DFT results

formula; symmetry; case; theory; lowest optical phonon frequency at Γ (imaginary shown as negative) [cm^-1]
alpha-GeTe; R3m; +2.25% biaxial strain in the (0001) plane; LDA; 31.47
In3PAs2; I-4m2, tetragonal; -; GFN1-xTB (tight binding); 23.64
L12 Au3Ni; -; under 8 GPa; EAM (force field); 91.39
Fe-Co-Pt compound Fe2Co7Pt; P3m1, trigonal; -; EAM (force field); 35.21
MgAg2; Immm; -0.75% uniaxial strain along [001]; LDA; 110.9
YScAlN3 (yttrium scandium aluminum nitride); P3m1, trigonal; +0.5% (0001) biaxial strain; MACE-MPA-0 (machine-learned potential); 129.6
Sc2NF2Br; P-6m2, hexagonal; -; PET-MAD-S 1.6 (machine-learned potential); -225.8
Hf2TaC3; Immm; -; PET-OMAD-S (machine-learned potential); 138.0